Calculated properties

Calculations on Si–N bond cleavage by aqueous OH⁻ in the silicon nitride cluster model SiF₃-NHSi(OH)₃ (extra explicit waters: 3, etchant: 1 M, mechanism: associative, path: alternative to the lowest found) with ωB97M-V/C-PCM//B3LYP-D4 (remark: this method missed its lab check; ωB97M-V's Si-N barriers are far below those from measured etch rates) yield a Gibbs energy barrier at 25 °C (largest rise from the reactants or any minimum reached first) of 73.1 kJ/mol. With ωB97M-V/C-PCM//B3LYP-D4, we obtain for the aqueous oxidation of the Si-Sn bond of SiF3-SnH3 (a cluster model of SiGeSn) by H2O2 (3 further explicit waters, etchant at 1 mol/L, multistep oxidation) (remark: this method missed its lab check) a Gibbs energy barrier at 25 °C (largest rise from the reactants or any minimum reached first) of 77.0 kJ/mol and a log10 of the Eyring rate per bond in s⁻¹ (25 °C, 1 mol/L of etchant) of -0.7. With ωB97M-V/C-PCM//B3LYP-D4, we obtain for hydrolytic Si–O scission in aqueous acid (H₃O⁺) of the Si(OH)₃-OGe(OH)₃ cluster representing the oxide of SiGe (microsolvated by 3 extra waters, 1 mol/L etchant, associative route) (remark: this method missed its lab check; probably too high, as the hydronium must stay beside the bond) a Gibbs energy barrier at 25 °C (largest rise from the reactants or any minimum reached first) of 92.3 kJ/mol and a log10 of the Eyring rate per bond in s⁻¹ (25 °C, 1 mol/L of etchant) of -3.4. Calculations on Si–N bond cleavage in SiH(NH₂)₂-NHSiH₃ (a cluster model of H-rich nitride or polysilazane) by OH⁻ in aqueous solution (microsolvated by 3 extra waters, 1 mol/L etchant, associative route) with PBE0-D3(BJ)/SMD//B3LYP-D4 (remark: this method missed its lab check; ωB97M-V's Si-N barriers are far below those from measured etch rates) yield a Gibbs energy barrier at 25 °C (largest rise from the reactants or any minimum reached first) of 56.3 kJ/mol and a log10 of the Eyring rate per bond in s⁻¹ (25 °C, 1 mol/L of etchant) of 2.9. Calculations on aqueous Si-Si bond breaking by H2O with the aid of 1,2-diaminoethane for silicon modeled as a Si(OH)₃-SiH₃ cluster (microsolvated by 3 extra waters, 1 mol/L etchant, associative route) with LC-ωPBE-D3(BJ)/SMD//B3LYP-D4 (remark: this method missed its lab check) yield a Gibbs energy barrier at 25 °C (largest rise from the reactants or any minimum reached first) of 57.3 kJ/mol and a log10 of the Eyring rate per bond in s⁻¹ (25 °C, 1 mol/L of etchant) of 2.8. Calculations on the aqueous cleavage of the Si-O bond of SiF2-O in the ring SiF2O(SiH2O)4 (a cluster model of SiO2) by HF (extra explicit waters: 3, etchant: 1 M, mechanism: associative, path: alternative to the lowest found) with ωB97M-V/C-PCM//B3LYP-D4 (remark: this method missed its lab check) yield a Gibbs energy barrier at 25 °C (largest rise from the reactants or any minimum reached first) of 51.7 kJ/mol. With ωB97M-V/C-PCM//B3LYP-D4, we obtain for the breaking of the Ge-O bond in a cluster model of GeO₂, Ge(OH)F₂-OGe(OH)₃, by HF with H₃O⁺ participation in the aqueous phase (microsolvated by 3 additional H2O, c(preassociated etchant) = 1 mol/L, associative path) (remark: this method missed its lab check) a Gibbs energy barrier at 25 °C (largest rise from the reactants or any minimum reached first, even off the path) of 56.2 kJ/mol and a log10 of the Eyring rate per bond in s⁻¹ (25 °C, 1 mol/L of preassociated etchant) of 2.9. With ωB97M-V/C-PCM//B3LYP-D4, we obtain for Y–O bond cleavage in Y(OH)F(H₂O)-OY(OH)₂(H₂O) (a cluster model of Y₂O₃) by OH⁻ in aqueous solution (3 additional explicit water molecules, 1 M etchant, hydrolysis) (remark: this method missed its lab check; the metal has fewer neighbors than in many solids, so may react far more easily than its film; the metal may hold too few waters; ωB97M-V's barriers on metals are below measured ones; forms with a further bridge, which can be much lower, were left out) a Gibbs energy barrier at 25 °C (largest rise from the reactants or any minimum reached first) of 60.1 kJ/mol and a log10 of the Eyring rate per bond in s⁻¹ (25 °C, 1 mol/L of etchant) of 2.3. With r2SCAN-D4/SMD//B3LYP-D4, we obtain for aqueous-phase scission of the silicon–germanium bond in SiHF₂-GeH₃ (a molecular model for SiGe) by the F⁻ ion (microsolvated by 3 extra waters, 1 mol/L etchant, associative route) (remark: this method missed its lab check; ωB97M-V's barriers for Ge and SiGe are far above those from measured etch rates) a Gibbs energy barrier at 25 °C (largest rise from the reactants or any minimum reached first) of 40.6 kJ/mol and a log10 of the Eyring rate per bond in s⁻¹ (25 °C, 1 mol/L of etchant) of 5.7. With DLPNO-CCSD(T)/CBS//B3LYP-D4 plus ωB97M-V/SMD solvation, we obtain for Si–C bond cleavage in the SiC or SiCO cluster model Si(OH)₃-CH₂SiH₃ by OH⁻ in aqueous solution (no further explicit waters, etchant at 1 mol/L, associative path) (remark: this method missed its lab check; with so few waters the separated reactants lie too high, so the etchant seems too reactive) a Gibbs energy barrier at 25 °C (largest rise from the reactants or any minimum reached first) of 85.1 kJ/mol and a log10 of the Eyring rate per bond in s⁻¹ (25 °C, 1 mol/L of etchant) of -2.1. Calculations on the aqueous cleavage of the Si-P bond of SiH2(OH)-PH2 (a cluster model of phosphorus-doped silicon) by HF (extra explicit waters: 3, etchant: 1 M, mechanism: associative, path: alternative to the lowest found) with ωB97M-V/C-PCM//B3LYP-D4 (remark: this method missed its lab check) yield a Gibbs energy barrier at 25 °C (largest rise from the reactants or any minimum reached first) of 69.1 kJ/mol. With LC-ωPBE-D3(BJ)/SMD//B3LYP-D4, we obtain for the aqueous cleavage of the Si-H bond of SiH-H on an edge of a ten-atom cage cut from silicon and capped with H, as on a (100) face (a cluster model of silicon) by F⁻ (microsolvated by 3 extra waters, 1 mol/L etchant, associative route) (remark: this method missed its lab check) a Gibbs energy barrier at 25 °C (largest rise from the reactants or any minimum reached first) of 121.7 kJ/mol and a log10 of the Eyring rate per bond in s⁻¹ (25 °C, 1 mol/L of etchant) of -8.5.